DFT results

| crystal | case | theory | remark | result |
|---|---|---|---|---|
| two-atom system of uncharged Li and Tl in free space | lowest-energy electronic solution found, head-on encounter, energy as E$_{CM}$ | scalar-relativistic r2SCAN | not checked against measurements; lacks spin-orbit coupling, which matters here | r$_{min}$ at 1 eV 1.903 Å; r$_{min}$ at 3 eV 1.667 Å; r$_{min}$ at 10 eV 1.356 Å; r$_{min}$ at 30 eV 1.072 Å; r$_{min}$ at 100 eV 0.790 Å |
| two-atom system of uncharged Ar and Os in free space | lowest-energy electronic solution found, head-on encounter, energy as E$_{CM}$ | scalar-relativistic Hartree-Fock | not checked against measurements | r$_{min}$ at 300 eV 0.844 Å; r$_{min}$ at 1000 eV 0.606 Å; r$_{min}$ at 3000 eV 0.428 Å |
| an isolated pair of neutral Ne and Re atoms | lowest electronic state found, head-on collision, by centre-of-mass energy | scalar-relativistic PBE0 | not checked against measurements; lacks spin-orbit coupling, which matters here | r$_{min}$ at 1 eV 2.183 Å; r$_{min}$ at 3 eV 1.832 Å; r$_{min}$ at 10 eV 1.496 Å; r$_{min}$ at 30 eV 1.230 Å; r$_{min}$ at 100 eV 0.949 Å |
| two-atom system of uncharged Cr and Re in free space | lowest-energy electronic solution found, head-on encounter, energy as E$_{CM}$ | scalar-relativistic LDA | not checked against measurements; lacks spin-orbit coupling, which matters here | r$_{min}$ at 1 eV 1.508 Å; r$_{min}$ at 3 eV 1.466 Å; r$_{min}$ at 10 eV 1.370 Å; r$_{min}$ at 30 eV 1.231 Å; r$_{min}$ at 100 eV 1.033 Å |
| two-atom system of uncharged In and I in free space | lowest-energy electronic solution found, head-on encounter, energy as E$_{CM}$ | scalar-relativistic LDA | not checked against measurements | r$_{min}$ at 1 eV 2.003 Å; r$_{min}$ at 3 eV 1.927 Å; r$_{min}$ at 10 eV 1.760 Å; r$_{min}$ at 30 eV 1.531 Å; r$_{min}$ at 100 eV 1.245 Å; r$_{min}$ at 300 eV 0.996 Å |
| Hf–Hf pair (neutral atoms, isolated) | lowest-energy electronic solution found, head-on encounter, energy as E$_{CM}$ | scalar-relativistic ωB97M-V | not checked against measurements; lacks spin-orbit coupling, which matters here | r$_{min}$ at 1 eV 1.951 Å; r$_{min}$ at 3 eV 1.854 Å; r$_{min}$ at 10 eV 1.664 Å; r$_{min}$ at 30 eV 1.448 Å; r$_{min}$ at 100 eV 1.194 Å |
| two-atom system of uncharged B and Pd in free space | lowest-energy electronic solution found, head-on encounter, energy as E$_{CM}$ | scalar-relativistic LDA | not checked against measurements | r$_{min}$ at 1000 eV 0.3843 Å; r$_{min}$ at 3000 eV 0.2447 Å |
| two-atom system of uncharged S and Fe in free space | lowest-energy electronic solution found, head-on encounter, energy as E$_{CM}$ | scalar-relativistic r2SCAN | not checked against measurements | r$_{min}$ at 1000 eV 0.4676 Å; r$_{min}$ at 3000 eV 0.3116 Å |
| two-atom system of uncharged Cl and Te in free space | lowest-energy electronic solution found, head-on encounter, energy as E$_{CM}$ | scalar-relativistic CCSD(T) | not checked against measurements | r$_{min}$ at 1 eV 1.853 Å; r$_{min}$ at 3 eV 1.774 Å; r$_{min}$ at 10 eV 1.615 Å; r$_{min}$ at 30 eV 1.404 Å; r$_{min}$ at 100 eV 1.115 Å; r$_{min}$ at 300 eV 0.838 Å |
| two-atom system of uncharged Si and Mn in free space | lowest-energy electronic solution found, head-on encounter, energy as E$_{CM}$ | scalar-relativistic r2SCAN | not checked against measurements | r$_{min}$ at 1 eV 1.673 Å; r$_{min}$ at 3 eV 1.575 Å; r$_{min}$ at 10 eV 1.382 Å; r$_{min}$ at 30 eV 1.147 Å; r$_{min}$ at 100 eV 0.897 Å; r$_{min}$ at 300 eV 0.674 Å |
| two-atom system of uncharged Ca and I in free space | lowest-energy electronic solution found, head-on encounter, energy as E$_{CM}$ | scalar-relativistic Hartree-Fock | not checked against measurements | r$_{min}$ at 1000 eV 0.610 Å; r$_{min}$ at 3000 eV 0.4175 Å |
| two-atom system of uncharged Co and Ni in free space | lowest-energy electronic solution found, head-on encounter, energy as E$_{CM}$ | scalar-relativistic MP2 | not checked against measurements | r$_{min}$ at 300 eV 0.721 Å; r$_{min}$ at 1000 eV 0.523 Å; r$_{min}$ at 3000 eV 0.3735 Å |
| two-atom system of uncharged Mn and Lu in free space | lowest-energy electronic solution found, head-on encounter, energy as E$_{CM}$ | scalar-relativistic LDA | not checked against measurements | r$_{min}$ at 1 eV 1.654 Å; r$_{min}$ at 3 eV 1.572 Å; r$_{min}$ at 10 eV 1.420 Å; r$_{min}$ at 30 eV 1.242 Å; r$_{min}$ at 100 eV 1.024 Å; r$_{min}$ at 300 eV 0.827 Å |
| two-atom system of uncharged V and Br in free space | lowest-energy electronic solution found, head-on encounter, energy as E$_{CM}$ | scalar-relativistic r2SCAN | not checked against measurements; r2SCAN's free V atom has a configuration that isn't the lowest in CCSD(T) | r$_{min}$ at 1 eV 1.748 Å; r$_{min}$ at 3 eV 1.679 Å; r$_{min}$ at 10 eV 1.525 Å; r$_{min}$ at 30 eV 1.308 Å; r$_{min}$ at 100 eV 1.035 Å |
| an isolated pair of neutral Kr and Hf atoms | lowest electronic state found, head-on collision, by centre-of-mass energy | scalar-relativistic ωB97M-V | not checked against measurements | r$_{min}$ at 300 eV 0.926 Å; r$_{min}$ at 1000 eV 0.681 Å; r$_{min}$ at 3000 eV 0.503 Å |
| two-atom system of uncharged Mg and Tl in free space | lowest-energy electronic solution found, head-on encounter, energy as E$_{CM}$ | scalar-relativistic r2SCAN | not checked against measurements; lacks spin-orbit coupling, which matters here | r$_{min}$ at 1 eV 2.196 Å; r$_{min}$ at 3 eV 1.972 Å; r$_{min}$ at 10 eV 1.647 Å; r$_{min}$ at 30 eV 1.348 Å; r$_{min}$ at 100 eV 1.055 Å; r$_{min}$ at 300 eV 0.805 Å |
| two-atom system of uncharged Ni and Ta in free space | lowest-energy electronic solution found, head-on encounter, energy as E$_{CM}$ | scalar-relativistic MP2 | not checked against measurements; lacks spin-orbit coupling, which matters here; less sure, as one determinant describes the pair poorly; far from CCSD(T), as second order isn't enough | r$_{min}$ at 30 eV 1.259 Å |
| an isolated pair of neutral As and Rb atoms | lowest electronic state found, head-on collision, by centre-of-mass energy | scalar-relativistic LDA | not checked against measurements | r$_{min}$ at 1000 eV 0.614 Å; r$_{min}$ at 3000 eV 0.4299 Å |
| two-atom system of uncharged He and Zn in free space | lowest-energy electronic solution found, head-on encounter, energy as E$_{CM}$ | scalar-relativistic MP2 | not checked against measurements | r$_{min}$ at 1 eV 1.844 Å; r$_{min}$ at 3 eV 1.415 Å; r$_{min}$ at 10 eV 1.054 Å; r$_{min}$ at 30 eV 0.803 Å; r$_{min}$ at 100 eV 0.556 Å; r$_{min}$ at 300 eV 0.370 Å |
| an isolated pair of neutral Zn and Kr atoms | lowest electronic state found, head-on collision, by centre-of-mass energy | scalar-relativistic MP2 | not checked against measurements | r$_{min}$ at 1000 eV 0.596 Å; r$_{min}$ at 3000 eV 0.4141 Å |
| an isolated pair of neutral H and C atoms | lowest electronic state found, head-on collision, by centre-of-mass energy | scalar-relativistic Hartree-Fock | not checked against measurements | r$_{min}$ at 1000 eV 0.0628 Å |
| two-atom system of uncharged Ga and Zr in free space | lowest-energy electronic solution found, head-on encounter, energy as E$_{CM}$ | scalar-relativistic PBE0 | not checked against measurements | r$_{min}$ at 1000 eV 0.611 Å; r$_{min}$ at 3000 eV 0.4312 Å |
| an isolated pair of neutral Li and Hf atoms | lowest electronic state found, head-on collision, by centre-of-mass energy | scalar-relativistic LDA | not checked against measurements | r$_{min}$ at 300 eV 0.528 Å; r$_{min}$ at 1000 eV 0.3451 Å; r$_{min}$ at 3000 eV 0.2175 Å |
| two-atom system of uncharged C and Cs in free space | lowest-energy electronic solution found, head-on encounter, energy as E$_{CM}$ | scalar-relativistic r2SCAN | not checked against measurements | r$_{min}$ at 1 eV 1.785 Å; r$_{min}$ at 3 eV 1.638 Å; r$_{min}$ at 10 eV 1.415 Å; r$_{min}$ at 30 eV 1.185 Å; r$_{min}$ at 100 eV 0.914 Å; r$_{min}$ at 300 eV 0.661 Å |